Calculated properties

With PBEsol on HSE06 geometries, we obtain for a N–Ge defect pair (NO–GeIn) in bixbyite diindium trioxide (charge +1, spin 1/2, on the In site with 6 O at a mean 2.18 Å, about C1 symmetry, nucleus: In with 6 O at 2.12 to 2.29 Å, 4.06 Å from the atom with the most spin) (remark: this charge is never the stable one; the isotropic part lacks core polarization) an isotropic ¹¹⁵In hyperfine coupling a of -12.9 MHz and an axial ¹¹⁵In hyperfine coupling b (A∥ = a + 2b) of 0.16 MHz.
Calculations on a N–Al defect pair (NO–AlZn) in monoclinic indium gallium zinc oxide (InGaZnO<sub>4</sub>) in P2/m, #10 (Ga and Zn ordered in rows, charge +1, spin 1/2, on the O site with 2 Ga and 2 Zn at a mean 2.03 Å, about Cs symmetry, nucleus: In with 6 O at 2.15 to 2.23 Å, 3.19 Å from the atom with the most spin) with DD-PBE0 on HSE06 geometries (remark: the isotropic part lacks core polarization) yield an isotropic ¹¹⁵In hyperfine coupling a of -20.0 MHz and an axial ¹¹⁵In hyperfine coupling b (A∥ = a + 2b) of -0.40 MHz.